| crystal | symmetry | case | functional | remark | result | experimental value |
|---|---|---|---|---|---|---|
| trigonal InAlNSb | P3m1, no. 156 | uniaxial strain ε = -2% along [0001] | LDA | - | calculated band gap Eg 0.00 eV | - |
| rhombohedral AgLiSb2Br12 | R-3m, no. 166 | 5 GPa | PBEsol | doubtful | DOS near EF (about ±0.4 eV) 0.334 states/eV per atom | - |
| orthorhombic InTe (indium monotelluride) | Pnnm, no. 58 | - | WC | without LO-TO splitting | ω_max(Γ) 171 cm-1 | - |
| ScSbSeTe2 | - | 2D form | HSE06 | - | calculated band gap Eg 1.58 eV | - |
| orthorhombic In4TeSe2S | Fmm2, no. 42 | - | r²SCAN | - | atomic volume 29.1 Å³ per atom | - |
| orthorhombic CaPbZr2O6 | Amm2, no. 38 | 4 GPa | PBEsol | doubtful | electron band mass 0.75 m0 | - |
| tetragonal GeSiO4 | P-421m, no. 113 | - | PBEsol | - | lattice parameter a 4.305 angstrom; cell length c 5.581 angstrom; mass density 5.289 g/cc; mean nearest-neighbour distance 1.795 angstrom; minimum first-shell coordination distance d_min of O 1.779 angstrom; maximum first-shell bond length around oxygen 1.891 angstrom | - |
| rutile magnesium fluoride | P42/mnm, no. 136 | (001) plane strained biaxially by +0.8% | r²SCAN | - | calculated band gap Eg 7.74 eV | unstrained MgF2 (P42/mnm): band gap = 12.0 eV |